Simulation summary

crystal	symmetry	case	functional	result
CoNi3GeSi3	Pmm2	Ag substituting for Ni (10-fold site), 1 in 12	GGA-PBEsol	energy of substitution 2.1 eV
Co8MoNbW2	No. 115	V_Co⁰ (site 2 of 2), 24-atom supercell, elemental reference states	PET-OMat-S (machine-learned potential)	defect formation energy 1.4 eV